{"compound": "amorphous InGaZnO4 of low density (5.24 g/cm³)", "system": "O atom (bonded to 3 In at 2.15 to 2.17 Å), defect-free, quenched sample 7", "method": "HSE06 on r²SCAN geometries", "remark": "such values missed their lab check; a learned potential made the glass", "C_Q(¹⁷O) [MHz]": 5.27}